Computed values

compound, space group, functional, longest Zr bond length in the first coordination shell [Å]
Hf₃ZrO₈, "Pmm2, orthorhombic", PBEsol, 2.072